monoclinic zirconium oxide in P2₁/c, monoclinic, carbon substitutional on oxygen adjacent to a carbon substitutional on oxygen, ground-state structure at each charge state q | HSE06 (remark: the supercell may bias an open shell's anisotropy; not checked against measurements) | strain derivative of the defect formation energy, dE_f/dε, for biaxial tension in the (001) plane, q = +1, EF at the VBM: -54 meV/% | dE^f/dε under [100] uniaxial tension, charge state +1, EF = EV: -34 meV/%
monoclinic ordered Hf₀.₅Zr₀.₅O₂ in Pc, monoclinic, nitrogen substitutional on oxygen adjacent to an aluminum substitutional on zirconium, ordered alloy, lowest-energy configuration for each charge state | r2SCAN (remark: the supercell may bias an open shell's anisotropy; not checked against measurements) | strain derivative of the defect formation energy, dE_f/dε, for biaxial tension in the (001) plane, q = -1, EF at the VBM: 44 meV/% | dE^f/dε under [100] uniaxial tension, charge state -1, EF = EV: 7 meV/%
cubic magnesium monoxide in Fm3̄m, cubic, nitrogen substitutional on oxygen, ground-state structure at each charge state q | r2SCAN (remark: the supercell may bias an open shell's anisotropy; not checked against measurements) | dE_f/dε for biaxial strain in the (001) plane, tension positive, q = 0: -44 meV/% | dE_f/dε for uniaxial stress ∥ [110] (ε > 0 in tension, q = 0, min. over orientations): -42 meV/% | maximum ∂E_form/∂ε over orientations, uniaxial tension along [110] with lateral relaxation, charge state 0: 0 meV/%
m-hafnium dioxide, hafnium interstitial, ground-state structure at each charge state q | r2SCAN (remark: the supercell may bias an open shell's anisotropy; not checked against measurements) | strain derivative of the defect formation energy, dE_f/dε, for biaxial tension in the (001) plane, q = +3, EF at the VBM: -214 meV/% | dE^f/dε under [100] uniaxial tension, charge state +3, EF = EV: -30 meV/%
monoclinic indium gallium zinc oxide in P2/m, monoclinic, nitrogen substitutional on oxygen adjacent to an aluminum substitutional on gallium, ordered-cation model, ground-state structure for each q | r2SCAN (remark: the supercell may bias an open shell's anisotropy; not checked against measurements) | strain derivative of the defect formation energy, dE_f/dε, for biaxial tension in the (001) plane, q = +2, EF at the VBM: 115 meV/% | dE^f/dε under [100] uniaxial tension, charge state +2, EF = EV: -24 meV/%
beta-gallia in C2/m, monoclinic, platinum substitutional on gallium, ground-state structure at each charge state q | r2SCAN (remark: the supercell may bias an open shell's anisotropy; not checked against measurements) | dE_f/dε for biaxial strain in the (001) plane, tension positive, q = 0: -113 meV/% | dE_f/dε (uniaxial stress ∥ [100], tensile ε > 0, q = 0): 1 meV/%
c-indium sesquioxide, iron substitutional on indium, ground-state structure at each charge state q | DD-r²SCAN (remark: the supercell may bias an open shell's anisotropy; not checked against measurements) | lower bound over defect orientations of the formation energy change per unit tensile biaxial strain in the (001) plane, charge +1, Fermi level at VBM: 80 meV/% | (dE_f/dε_∥)_max over orientations, (001) biaxial strain, tension positive, q = +1, EF = E_VBM: 95 meV/% | rate of change of the formation energy with uniaxial-stress tensile strain along [110], q = +1, Fermi energy at the valence band edge, lowest value over orientations: -21 meV/% | upper limit over orientations of the formation energy vs. tensile strain slope, uniaxial stress along [110], charge +1, Fermi energy at the valence band edge: 78 meV/%
cassiterite (tin(IV) oxide), tungsten substitutional on tin, ground-state structure at each charge state q | r2SCAN (remark: the supercell may bias an open shell's anisotropy; not checked against measurements) | strain derivative of the defect formation energy, dE_f/dε, for biaxial tension in the (001) plane, q = +1, EF at the VBM: 93 meV/% | dE^f/dε under [100] uniaxial tension, charge state +1, EF = EV: 19 meV/%
alpha-Al2O3 in R-3c, N on O's site next to a vacancy of O, in its lowest form at each charge | DD-r²SCAN (remark: the supercell may bias an open shell's anisotropy; not checked against measurements) | dE_f/dε for biaxial strain in the (001) plane, tension positive, q = 0: -64 meV/% | dE_f/dε for uniaxial stress ∥ [100] (ε > 0 in tension, q = 0, min. over orientations): -41 meV/% | maximum ∂E_form/∂ε over orientations, uniaxial tension along [100] with lateral relaxation, charge state 0: 5 meV/%
beta-trisilicon tetranitride in P6₃/m, hexagonal, iridium in an interstitial position, ground-state structure at each charge state q | DD-r²SCAN (remark: the supercell may bias an open shell's anisotropy; not checked against measurements) | dE_f/dε for biaxial strain in the (001) plane, tension positive, q = 0: -88 meV/% | dE_f/dε for uniaxial stress ∥ [100] (ε > 0 in tension, q = 0, min. over orientations): -38 meV/% | maximum ∂E_form/∂ε over orientations, uniaxial tension along [100] with lateral relaxation, charge state 0: -10 meV/%
hexagonal lanthanum(III) oxide in P3̄m1, trigonal, aluminum substitutional on lanthanum, ground-state structure at each charge state q | DD-r²SCAN (remark: the supercell may bias an open shell's anisotropy; not checked against measurements) | strain derivative of the defect formation energy, dE_f/dε, for biaxial tension in the (001) plane, q = +1, EF at the VBM: 224 meV/% | rate of change of the formation energy with uniaxial-stress tensile strain along [100], q = +1, Fermi energy at the valence band edge, lowest value over orientations: 7 meV/% | upper limit over orientations of the formation energy vs. tensile strain slope, uniaxial stress along [100], charge +1, Fermi energy at the valence band edge: 61 meV/%
Si2N2O in Cmc21, Fe on Si's site, in its lowest form at each charge | DD-r²SCAN (remark: the supercell may bias an open shell's anisotropy; not checked against measurements) | strain derivative of the defect formation energy, dE_f/dε, for biaxial tension in the (001) plane, q = -1, EF at the VBM: -192 meV/% | dE^f/dε under [100] uniaxial tension, charge state -1, EF = EV: -102 meV/%